Simulation summary

formula, space group, system, theory, remark, result
BaCaZnAu2, I-4m2, -, MS2, doubtful: it includes the strain energy of another functional's geometry, formation energy -0.5 eV/atom
Cu2Ni3Sn2, R-3m, -, PBEsol, -, formation energy -0.1 eV/atom
CrSnO₂, P6₃/mmc, "+1.5% equibiaxial strain in (112̄0), other strain components zero", PBEsol, -, lowest optical phonon at the zone centre (negative if imaginary) 39.46 cm⁻¹
MoAu₃, P6₃/mmc, fixed MoIr₃ cell, r²SCAN, -, density of states within about 0.2 eV of the Fermi level 0.864 states/eV per atom
MoRuRhPt, Pmmm, -, HSEsol, -, calculated band gap 0.0 eV
ordered Rb₀.₅Na₀.₅Mg₀.₅Zn₀.₅As, Pmm2, -, HSE06, -, density 3.697 g/cm³; mean distance to the nearest neighbour 2.856 Å; mean distance from Mg to its 4 nearest neighbours 2.656 Å; mean distance from Zn to its 4 nearest neighbours 2.656 Å
Ba₂RuTaO₆, Fm3̄m, -, rev-vdW-DF2, -, density of states within about 0.2 eV of the Fermi level 0.374 states/eV per atom; spin polarisation near the Fermi level -76.77 %; largest spin moment on one atom 0.761 μB
CuIn5S4Se4, P-42m, -, LDA, doubtful: it includes the strain energy of another functional's geometry, formation energy -0.5 eV/atom
AsNO, P-4, -, sX-LDA, -, calculated smallest direct gap 3.170 eV
Ti₂Sn, P6̄2m, -, HSE06, -, density of states within about 0.2 eV of the Fermi level 0.849 states/eV per atom
Cr₂RuIr₅, I4/mmm, -, r²SCAN, doubtful, magnetic moment 0.3 μB/atom
ordered Ba₀.₅Sr₀.₅Al₂O₄, P1, -, r²SCAN, -, formation energy -3.3 eV/atom
HfZn₃, P4/mmm, -, LDA, -, density of states within about 0.2 eV of the Fermi level 0.422 states/eV per atom
ordered Mg₀.₇₅Cd₀.₂₅O, P3m1, fixed Mg₃ZnO₄ cell, PBEsol+D3(BJ), -, calculated smallest direct gap 1.247 eV
Mn₂NiPt₉, P3̄m1, ε_biax = +2.4% in the (0001) plane, r²SCAN, -, "density of states within about 0.4 eV of the Fermi level 0.838 states/eV per atom; spin polarisation near the Fermi level -10.31 %; largest spin moment on one atom 4.179 μB; energy relative to the unstrained cell 19.23 meV/atom; mean in-plane stress, positive in tension 8.070 GPa"
MoRu2Al, P4/mmm, -, PBEsol, -, formation energy -0.3 eV/atom